Within scalar-relativistic MP2, a pair of neutral Nb and Cs atoms in vacuum (lowest electronic state found, spin-unrestricted) (remark: unlike r2SCAN's) is found to have a N_α − N_β at R = 0.9 Å of 0.00 and a N_α − N_β at R = 1 Å of 0.00.
a pair of neutral Sn and Pt atoms in vacuum (lowest electronic state found, spin-unrestricted) was studied in scalar-relativistic PBE0 (remark: unlike r2SCAN's), where its N_α − N_β at R = 0.6 Å equals 2.